DFT results

Q: What does r²SCAN+rVV10 give for AgTi₂Si₂N₅ in P3̄m1?
A: The share of sunlight that a flat surface absorbs is 59 %, the plasmonic quality −ε1/ε2 at 633 nm is 0.00 and the reflectance at 633 nm is 32 %.

Task: estimate the DFT (r2SCAN) result for 1T-TaS₂.
Answer: share of sunlight that a flat surface absorbs 55 %, plasmonic quality −ε1/ε2 at 633 nm 0.16, reflectance at 633 nm 45 % and transmittance of daylight through a film 10 nm thick 58 %

Task: estimate the DFT (r2SCAN) result for MgAg₅Zn₄ intermetallic in P2₁.
Answer: share of sunlight that a flat surface absorbs 25 %, plasmonic quality −ε1/ε2 at 633 nm 0.71, reflectance at 633 nm 74 %, transmittance of daylight through a film 10 nm thick 15 %, contrast of the reflectance between polarisations at 633 nm 2 points and ratio of the second-greatest to the greatest of the three principal plasma energies 1

Task: estimate the r²SCAN+rVV10 result for CdSb₈As in R3m.
Answer: share of sunlight that a flat surface absorbs 25 %, plasmonic quality −ε1/ε2 at 633 nm 0.75, reflectance at 633 nm 78 %, transmittance of daylight through a film 10 nm thick 12 %, contrast of the reflectance between polarisations at 633 nm 1 points and mean ε2 of the transitions between bands from 800 to 2500 nm 84.3

Q: What does DFT (r2SCAN) give for Sr₃CaTl₂N₂ (strontium calcium thallium nitride) in Amm2?
A: The share of sunlight that a flat surface absorbs is 53 %, the plasmonic quality −ε1/ε2 at 633 nm is 0.00, the reflectance at 633 nm is 45 % and the transmittance of daylight through a film 10 nm thick is 50 %.

Task: estimate the DFT (r2SCAN) result for Na2CaPt in Cmcm.
Answer: share of sunlight that a flat surface absorbs 37 %, plasmonic quality −ε1/ε2 at 633 nm 0.92, reflectance at 633 nm 60 %, transmittance of daylight through a film 10 nm thick 55 %, contrast of the reflectance between polarisations at 633 nm 26 points and ratio of the second-greatest to the greatest of the three principal plasma energies 0.78

Task: estimate the r²SCAN+rVV10 result for CaYPt₂P₂ (calcium yttrium platinum phosphide) in P6̄m2.
Answer: share of sunlight that a flat surface absorbs 51 %, plasmonic quality −ε1/ε2 at 633 nm 0.00 and reflectance at 633 nm 48 %

Q: What does DFT (r2SCAN) give for NaPtGe in Pnma?
A: The share of sunlight that a flat surface absorbs is 39 %, the plasmonic quality −ε1/ε2 at 633 nm is 0.21, the reflectance at 633 nm is 56 %, the transmittance of daylight through a film 10 nm thick is 28 % and the contrast of the reflectance between polarisations at 633 nm is 7 points.

Q: What does DFT (r2SCAN) give for Be₂AlB₂ (beryllium aluminum boride) in I4/mmm?
A: The share of sunlight that a flat surface absorbs is 31 %, the plasmonic quality −ε1/ε2 at 555 nm is 0.00, the reflectance at 555 nm is 42 %, the transmittance of daylight through a film 10 nm thick is 41 %, the contrast of the reflectance between polarisations at 555 nm is 20 points and the ratio of the second-greatest to the greatest of the three principal plasma energies is 1.

Task: estimate the DFT (r2SCAN) result for Mg₆SbP₂ in Immm.
Answer: share of sunlight that a flat surface absorbs 51 %, plasmonic quality −ε1/ε2 at 532 nm 0.00, reflectance at 532 nm 43 %, transmittance of daylight through a film 10 nm thick 59 % and contrast of the reflectance between polarisations at 532 nm 59 points

Q: What does r²SCAN+rVV10 give for HgCd₂ intermetallic in I4/mmm?
A: The share of sunlight that a flat surface absorbs is 19 %, the plasmonic quality −ε1/ε2 at 633 nm is 0.74 and the reflectance at 633 nm is 74 %.

Task: estimate the r²SCAN+rVV10 result for YBH in Cmcm.
Answer: share of sunlight that a flat surface absorbs 55 %, plasmonic quality −ε1/ε2 at 633 nm 0.00, reflectance at 633 nm 32 %, transmittance of daylight through a film 10 nm thick 63 %, contrast of the reflectance between polarisations at 633 nm 28 points and ratio of the second-greatest to the greatest of the three principal plasma energies 0.60

Q: What does DFT (r2SCAN) give for MgPtIn intermetallic in F4̄3m?
A: The share of sunlight that a flat surface absorbs is 24 %, the plasmonic quality −ε1/ε2 at 633 nm is 2.26, the reflectance at 633 nm is 83 % and the transmittance of daylight through a film 10 nm thick is 42 %.

Q: What does DFT (r2SCAN) give for HfTe4 in P4/nmm?
A: The share of sunlight that a flat surface absorbs is 43 %, the plasmonic quality −ε1/ε2 at 633 nm is 0.00, the reflectance at 633 nm is 50 % and the transmittance of daylight through a film 10 nm thick is 30 %.

Task: estimate the DFT (r2SCAN) result for Ti₂WMo₃Re₄ intermetallic in R3̄m.
Answer: share of sunlight that a flat surface absorbs 36 %, plasmonic quality −ε1/ε2 at 633 nm 0.00, reflectance at 633 nm 57 %, transmittance of daylight through a film 10 nm thick 16 %, contrast of the reflectance between polarisations at 633 nm 0 points and mean ε2 of the transitions between bands from 800 to 2500 nm 71.0

Q: What does DFT (r2SCAN) give for A15 Ti₃Hg in Pm3̄n?
A: The share of sunlight that a flat surface absorbs is 35 %, the plasmonic quality −ε1/ε2 at 633 nm is 0.43, the reflectance at 633 nm is 64 %, the transmittance of daylight through a film 10 nm thick is 26 %, the contrast of the reflectance between polarisations at 633 nm is 0 points and the mean ε2 of the transitions between bands from 800 to 2500 nm is 63.2.